Computed values

Q: What does HSE06-D3(BJ)//r2SCAN+rVV10 give for the ligand transfer O* + SiF4 → O-SiF3* + F*, which hands F to a top Y atom (originally bonded to 5 O) on clean (111) surface of bixbyite Y2O3 (periodic surface cell, 1.94 nm² in area) (remark: not checked against measurements; the barrier may be largely the molecule's release from another site; the ligand ends on another atom)?
A: The activation barrier (from the adsorbed state) is 0.32 eV, the transition-state energy (relative to the separated reactants) is -2.18 eV and the reverse barrier is 0.67 eV.

Q: What does r2SCAN meta-GGA give for Mg segregated at the Σ5 (210)[001] symmetric tilt grain boundary in fcc Al (one solute per 0.89 nm² of boundary area) (remark: this method missed its lab check)?
A: The segregation energy from a substitutional site in bulk Al (negative if bound) (most stable site) is -0.41 eV.